Calculated properties

a free-standing (110) film of 4 cation layers cut from rutile (P42/mnm) TiO2, 2×1 cell, with 4 HF taken up on each face per 38 Å² cell
functional: r²SCAN+rVV10
remark: not checked against measurements
γ_surf (mean of both faces, relative to the crystal and free HF at 0 K): -0.91 J/m²
integral adsorption energy per HF, starting from the uncovered film (negative for exothermic uptake): -1.043 eV

sigma-3 asymmetric tilt grain boundary (771)/(113) with tilt axis [1-10] in fcc Rh
functional: r²SCAN + Landauer transport
remark: this method missed its lab check
specific resistance: 0.238 fΩ m²
mean electron reflectivity seen from the (771) grain: 35.1 %
mean electron reflectivity seen from the (113) grain: 36.4 %
area-normalised Landauer conductance, G/A: 1.500 ×10¹⁵ S/m²

wurtzite aluminium nitride, B-for-Al substitution neighboring a N-site vacancy, ground-state configuration in each charge state
functional: DD-r²SCAN
remark: not checked against measurements
lowest eigenvalue of the elastic dipole tensor in charge state -1, with the Fermi level at the VBM (positive for lattice expansion): -16.6 eV
middle eigenvalue of the elastic dipole tensor, charge state -1, EF at the valence band maximum (positive for lattice expansion): -0.3 eV
maximum eigenvalue of the elastic dipole tensor Pij for q = -1 and EF = E_VBM (positive = expansive): 7.2 eV

wurtzite-type ZnO with beryllium substituted on 33.3% of the cation sites, zero external stress, random alloy modelled by one Zn32Be16O48 SQS
functional: r²SCAN
remark: not checked against measurements
a-axis lattice parameter: 3.059 angstrom
lattice parameter c: 4.917 angstrom

aqueous conversion of [Bi(NO3)(H2O)7]²⁺ (square antiprismatic, singlet, ligand bound by 1 O) to [Bi(NO3)(H2O)5]²⁺ (pentagonal bipyramidal, singlet, ligand bound by 2 O), balanced by liquid water; ligand, in any protonation state: nitrate
functional: LC-ωPBE-D3(BJ)/SMD//B3LYP-D4 with no outer waters
remark: not checked against measurements
change in standard Gibbs free energy at 25 °C: 0.6 kJ mol⁻¹

gaseous Sb(NH2)3, name: triamidoantimony
functional: ωB97X-D3(BJ)
Hirshfeld charge q(Sb): 0.44 e
charge on each amido ligand (Hirshfeld): -0.15 e

Cl–I pair (neutral atoms, isolated), lowest state found, head-on (180° c.m. scattering), c.m. energies
functional: scalar-relativistic PBE0
remark: not checked against measurements
minimum approach distance at an energy of 1 eV: 1.859 angstrom
minimum approach distance at an energy of 3 eV: 1.781 angstrom
minimum approach distance at an energy of 10 eV: 1.621 angstrom
minimum approach distance at an energy of 30 eV: 1.411 angstrom
minimum approach distance at an energy of 100 eV: 1.128 angstrom
minimum approach distance at an energy of 300 eV: 0.846 angstrom

one Ta atom filling a single Co vacancy 0.1 Å beneath the Co/Si-terminated (100) facet of CoSi
functional: RPBE on rescaled rev-vdW-DF2 geometries
remark: the same calculation in rev-vdW-DF2 missed its lab check on pure metals; the clean slab may be magnetic
substitution energy of Ta for Co relative to solid Ta and ferromagnetic bulk Co: 1.55 eV

h-boron nitride, interstitial H, at the measured lattice, charge 0, spin 1/2, about C3v symmetry, nucleus: H with 1 B at 1.37 Å, part of the defect and with the most spin
functional: r²SCAN on HSE06 geometries
remark: this charge is never the stable one
¹H Fermi contact coupling: 967 MHz
electron–nuclear dipolar coupling A_dip of ¹H (A∥ = A_iso + 2A_dip): 6.94 MHz
N↑ − N↓ in the atom's Voronoi cell: 0.422 electrons

diamond cubic Si in Fd-3m, Al on Si's site next to Pt on Si's site, charge 0, spin 1/2, about C1 symmetry, nucleus: Si with 4 Si at 2.35 to 2.36 Å, 3.77 Å from the atom with the most spin
functional: r²SCAN on HSE06 geometries
N↑ − N↓ in the atom's Voronoi cell: 0.031 electrons

the reaction CH2CCCHCHCHCC* → CH2CCCHCHCH* + C2* on Al/Ir-terminated IrAl(110)
functional: harmonic transition-state theory on rev-vdW-DF2
remark: this method missed its lab check on barriers
log10 kf(200 °C) in s⁻¹: 0.3
log10 kf(300 °C) in s⁻¹: 2.4
log10 kf(400 °C) in s⁻¹: 4.0
lg(k_rev/s⁻¹) at 300 °C, site-normalised, unit coverages: 3.6

α-cristobalite SiO2(101) surface with 4.9 single silanol groups per nm², Cl atom (in C4H9Cl2HfO; bonded to Hf; one of 2 alike) of the adsorbed product of the step O-HfCl3* + tBuOH → O-HfCl2(OtBu)* + HCl (earlier: HfCl4 binds at O-H and loses Cl as HCl), surface coverage 0.61 nm⁻²
functional: r²SCAN ΔSCF on r²SCAN+rVV10 geometries
remark: not checked against measurements; the product may have lower forms
ΔBE(Cl 2p3/2) vs. Cl bonded to Hf in HfCl4(g): -1.76 eV
Cl 2p3/2 initial-state shift vs. Hf-bound Cl in HfCl4(g): -1.15 eV
Cl 2p3/2 final-state shift (screening part only) vs. Hf-bonded Cl in HfCl4(g): -0.61 eV